DFT results

crystal, symmetry, system, theory, remark, ⁵¹V isotropic HFCC [MHz], dipolar ⁵¹V hyperfine coupling T (A∥ = a_iso + 2T) [MHz]
4H-SiC, P63mc, "vanadium (V, which isn't a vacancy) on Si's site next to interstitial H, 4H polytype, charge -2, spin 1, on the quasi-cubic site of Si, about Cs symmetry, nucleus: V with 1 H at 1.70 Å and 4 C at 2.05 to 2.10 Å, part of the defect and with the most spin", r²SCAN on HSE06 geometries, "transition-metal guests' couplings missed their lab check; the orbital term is left out, and may be large", -26.7, 9.08